crystal, symmetry, case, theory, remark, result
NbCo₂Ga, "Fm3̄m, no. 225", "Sn_Ga center, 1 in 8", r2SCAN meta-GGA, -, a 5.955 Å; average distance from the dopant site to its 8 nearest neighbors 2.624 Å; relative change in mean atomic volume 1.620 %
IrCo₂AgAl₄ (112̄0) surface, "R3̄m, no. 166", 4.2 Å film, GGA-PBEsol, -, vacuum work function 4.7 eV
Sc₆ReO₁₂ (101̄1) surface, "R3̄, no. 148", 11.7 Å film, vdW-DF-cx, -, conduction band minimum below the vacuum level 4.3 eV
Y3Pt8Cu, Cm, "neutral Pt vacancy (site 3 of 4), 36-atom cell", r2SCAN meta-GGA, -, DOS near EF (about ±0.4 eV) 0.512 states/eV per atom
Ga2SeSTe, Cc, -, PET-MAD-S 1.6 (machine-learned potential), -, bulk elastic modulus 30 GPa
Hf₄Ta₂Al₃C₃, "C2/c, no. 15", "neutral v_Hf center (site 1 of 2), 24-atom cell", BEEF-vdW, -, DOS near EF (about ±0.4 eV) 0.420 states/eV per atom
Ti₃VO₈, "Immm, no. 71", -, GAM, doubtful: it includes the strain energy of another functional's geometry, E_f -2.4 eV per atom
La3Au2As4, C2/m, -, GGA-PBEsol, -, minimum optical phonon frequency ω_min at the Γ point (imaginary modes negative) 38.92 1/cm
Ag₄Hg₃Sn₂Se₉, "P1, no. 1", "Zn_Hg center (site 2 of 3), 1 in 6", HSE06 hybrid DFT, -, computed largest eigenvalue gap in the neighborhood of the Fermi level 0.789 eV; computed energy separation between the highest filled and lowest empty states 0.789 eV
Mo₄WAl, "C2/m, no. 12", -, r2SCAN-L, -, DOS near EF (about ±0.4 eV) 0.583 states/eV per atom
Ca₂Zn₃Ga₄Sn, "P4̄m2, no. 115", "neutral v_Ga center (site 2 of 3), 30-atom cell, from the pure elements", AM05, doubtful: it includes the strain energy of another functional's geometry, energy of formation 1.4 eV
ordered HfS₁.₂₅Te₀.₇₅, "Pm, no. 6", "Sb_Te center (site 3 of 3), 1 in 6", rVV10, -, ΔE_sub 1.4 eV
ScTi₇In₂C₄P₂, "P3m1, no. 156", middle pair, r2SCAN meta-GGA, -, a 6.371 Å; c-axis lattice parameter 12.92 Å; minimum distance between the two scandium atoms 4.484 Å
Ba₂CaNbO₆ (010) surface, "C2/m, no. 12", 11.9 Å film, EV93, -, vacuum work function 4.9 eV
Mg₂Ni₃As (101̄0) surface, "P6₃/mmc, no. 194", 8.6 Å film, r2SCAN meta-GGA, -, computed bandgap energy 0.0 eV
strontium hexafluorotitanate (SrTiF₆), "R3̄m, no. 166", "(112̄0) surface plane, 7.2 Å film", GGA-PBEsol, -, ionization energy 9.5 eV